DFT results

Q: What does PBEsol ΔSCF on r²SCAN+rVV10 geometries give for a surface O atom (bonded to H and Si, and to B of the adsorbate; donating an H bond to O; 0.2 Å below the adsorbate-free surface's top heavy atom) beside intact adsorbed BCl3 on amorphous SiO2 with 4.1 OH per nm² (coverage 0.69 per nm²) (remark: its lab check passed, but had no case like this; one small patch, and a learned potential made the glass; the surface is metastable, as it has a lower form)?
A: The core-level O 1s binding energy (from the vacuum level of the adsorbate-free surface, calibrated to one measured line) is 539.65 eV and the core-level O 1s binding-energy shift (relative to the substrate's own line) is 1.49 eV.

Q: What does LAK ΔSCF on r²SCAN geometries give for an O atom (bonded to 1 Ti at 1.96 Å and 2 Hf at 2.14 to 2.17 Å; 2.8 Å from the defect's centre; 1.9 Å into the monoclinic HfO2(010) from the electrode's outer plane) at an N vacancy (in the electrode's outer plane) in a stack of m-phase HfO₂(010) film between TiN(001) contacts with 7.5 added oxygen atoms per square nanometer (remark: atoms' shifts narrowly missed their lab check; one small model of the interface; includes a wider rearrangement of the stack; atoms move off their sites; the oxide's binding energies are probably too high)?
A: The core-level O 1s binding energy (from the Fermi level, calibrated to one measured line) is 530.65 eV.

Q: What does r²SCAN ΔSCF on r²SCAN+rVV10 geometries give for a surface O atom (bonded to H and Si, and to Ta of the adsorbate; donating an H bond to O; 0.1 Å below the adsorbate-free surface's top heavy atom) beside intact adsorbed TaCl5 on Si(100)-(2×1) slab with one OH at the same end of every dimer in a row and one H at the opposite end (coverage = 0.85/nm2) (remark: its lab check passed, but had no case like this)?
A: The core-level O 1s binding energy (from the vacuum level of the adsorbate-free surface, calibrated to one measured line) is 537.26 eV.

Task: estimate the HSE06 ΔSCF on r²SCAN+rVV10 geometries result for a surface O atom (bonded to Al, and to Hf of the adsorbate; 2.1 Å above the adsorbate-free surface's top heavy atom) beside the adsorbed product of the step HfCl3* → HfCl2* + Cl* (earlier: HfCl4 dissociates at its bond to Cl) on bare (0001) surface of α-Al₂O₃ (coverage = 0.73/nm2) (remark: its lab check passed, but had no case like this; the product may have lower forms).
Answer: core-level O 1s binding energy (from the vacuum level of the adsorbate-free surface, calibrated to one measured line) 535.57 eV and core-level O 1s binding-energy shift (relative to the substrate's own line) 0.34 eV

Q: What does RPBE ΔSCF on r²SCAN+rVV10 geometries give for a surface O atom (bonded to 3 Ti; accepting an H bond from N; 0.1 Å below the adsorbate-free surface's top heavy atom; one of 3 alike) beside reacted Mo(NMe2)4 (turned into C8H27MoN4 (with H3 from the slab, on O)) on (111) surface of TiN with a full oxygen overlayer where the next nitrogen layer would lie and hydrogen on every third oxygen atom (coverage = 1.08/nm2) (remark: its lab check passed, but had no case like this; an idealized termination; other products may be lower)?
A: The core-level O 1s binding energy (from the Fermi level, calibrated to one measured line) is 530.06 eV.

Q: What does r²SCAN ΔSCF on r²SCAN+rVV10 geometries give for an O atom (in CHO2; bonded to C, and to Ta of the surface; one of 2 alike) of reacted HCOOH (split into CHO2 (on Ta) and H (on N)) on uncovered, distorted (100) face of TaN in its cubic phase (coverage = 0.65/nm2) (remark: its lab check passed, but had no case like this; the thin slab distorts; the surface is metastable, as it has a lower form; the slab is probably too thin, so it may be 0.4 eV off; other products may be lower)?
A: The core-level O 1s binding energy (from the Fermi level, calibrated to one measured line) is 532.63 eV.

Q: What does HSE06 ΔSCF on r²SCAN+rVV10 geometries give for an O atom (bonded to C, and to Hf of the surface; O-C 1.18 Å, O-surface Hf 2.43 Å) of intact adsorbed CoCp(CO)2 on hydroxylated monoclinic HfO2(-111), with 2.3 terminal OH and 2.3 bridging OH per nm² (coverage 0.76 per nm²) (remark: its lab check passed, but had no case like this; a bond of the surface opens; less sure, as electrons probably drifted into a level that the hole pulls down)?
A: The core-level O 1s binding energy (from the vacuum level of the adsorbate-free surface, calibrated to one measured line) is 538.13 eV and the core-level O 1s binding-energy shift (relative to the substrate's own line) is 2.93 eV.

Q: What does PBEsol ΔSCF on r²SCAN+rVV10 geometries give for an O atom (bonded to C, and to 2 Mo of the surface) of intact adsorbed tricarbonyl(2,3-dimethylbutadiene)ruthenium on Mo(110)-(2×1) with 0.5 ML of O in threefold hollow sites (coverage = 0.89/nm2) (remark: its lab check passed, but had no case like this; at best metastable, as a reacted form is lower)?
A: The core-level O 1s binding energy (from the Fermi level, calibrated to one measured line) is 531.48 eV.